Calculated properties

[optB88-vdW//rev-vdW-DF2] reaction Al(C2H5)* + H* → Al* + C2H6* on Al-terminated D023-ZrAl3(110) (remark: the same calculation in rev-vdW-DF2 missed its lab check): reaction barrier referenced to the separately adsorbed reactants = 1.84 eV
[optB88-vdW//rev-vdW-DF2] reaction Rh(EtCp)(cod)* + H* → Rh(cod)* + EtCpH* on Rh(100), EtCpH: 1-ethylcyclopentadiene, cod: 1,5-cyclooctadiene (remark: the same calculation in rev-vdW-DF2 missed its lab check; an adsorbed state has a lower form, perhaps behind a barrier; the program warned about an electronic state; only an estimate, as no saddle converged): reaction barrier referenced to the separately adsorbed reactants = 0.88 eV
[r2SCAN+rVV10//rev-vdW-DF2] cyclo[C(CH(CH2)(CH3))CHCHC(CH3)CHCH]* + O* → cyclo[C(C(CH2)(CH3))CHCHC(CH3)CHCH]* + OH* on Ru(10-15) (remark: the same calculation in rev-vdW-DF2 missed its lab check; a lower path, on which other bonds change too, may exist): reaction barrier referenced to the separately adsorbed reactants = 1.68 eV
[optB88-vdW//rev-vdW-DF2] MoCl4* + H* → MoCl3* + HCl* on Mo3Si(110) (Si termination, precovered with 14.8 H per nm²), slab cell with a surface area of 1.35 nm² (remark: the same calculation in rev-vdW-DF2 missed its lab check on clean surfaces' barriers; an adsorbed state may be short-lived; the layer rearranges into a higher form than its reference, and a lower one may exist; the barrier may be too low, as DFT didn't follow the whole path; only an estimate, as no saddle converged): reaction barrier referenced to the separately adsorbed reactants = 2.72 eV
[optB88-vdW//rev-vdW-DF2] reaction Ni(tmeda)Cl2* + O* → Ni(CH3N(CH3)CH2CHN(CH3)CH3)Cl2* + OH* on Ni(111), tmeda: tetramethylethylenediamine (remark: the same calculation in rev-vdW-DF2 missed its lab check; the barrier may be far too high, as the path may not begin at the reactant's lowest pose; only an estimate, as no saddle converged): reaction barrier referenced to the separately adsorbed reactants = 1.96 eV
[optB88-vdW//rev-vdW-DF2] SiH4(a) + F(a) → SiH3(a) + HF(a) step on the Si termination of HfSi(210) (axis lengths b < c < a) (remark: the same calculation in rev-vdW-DF2 missed its lab check): reaction barrier referenced to the separately adsorbed reactants = 1.81 eV
[optB88-vdW//rev-vdW-DF2] the reaction Ni(CH2CHCH2)2* + H* → Ni(CH2CHCH2)* + CH3CHCH2* on Ni/Si-terminated NiSi(010) (axes b < a < c) (remark: the same calculation in rev-vdW-DF2 missed its lab check; a much lower path may exist; only an estimate, as no saddle converged): reaction barrier referenced to the separately adsorbed reactants = 2.07 eV
[r2SCAN+rVV10//rev-vdW-DF2] reaction TiCpCl3* + SiCl3* → TiCpCl2* + SiCl4* on Si/Ti-terminated C54-TiSi2(131) (axes a < b < c) (remark: the same calculation in rev-vdW-DF2 missed its lab check; only an estimate, as no saddle converged; the top lies below the separated reactants or products): reaction barrier referenced to the separately adsorbed reactants = 0.72 eV
[rev-vdW-DF2] the reaction MoI4* + H* → MoI3* + HI* on Mo(110) precovered with 10.7 H per nm², 1.12 nm² cell (remark: this method missed its lab check on clean surfaces' barriers; it may split as it lands; the barrier may be too high, as the path starts above the reactants' lowest state; close to its periodic image, so may depend on the cell's size; only an estimate, as no saddle converged): reaction barrier referenced to the separately adsorbed reactants = 2.43 eV
[optB88-vdW//rev-vdW-DF2] the reaction CHC(O)CHC(O)O* + O* → CC(O)CHC(O)O* + OH* on Pt(111) (remark: the same calculation in rev-vdW-DF2 missed its lab check): reaction barrier referenced to the separately adsorbed reactants = 1.51 eV
[optB88-vdW//rev-vdW-DF2] elementary step WCl6* + H* → WCl5* + HCl* on W(110) (remark: the same calculation in rev-vdW-DF2 missed its lab check; only an estimate, as no saddle converged; further bonds break past the saddle): reaction barrier referenced to the separately adsorbed reactants = 0.52 eV
[r2SCAN+rVV10//rev-vdW-DF2] reaction IrCp(CO)2* + O* → Ir(cyclo[CCHCHCHCH])(CO)2* + OH* on Ir(211) precovered with 7.7 O per nm², slab cell with a surface area of 1.82 nm² (remark: the same calculation in rev-vdW-DF2 missed its lab check on clean surfaces' barriers; an adsorbed state may be short-lived): reaction barrier referenced to the separately adsorbed reactants = 1.24 eV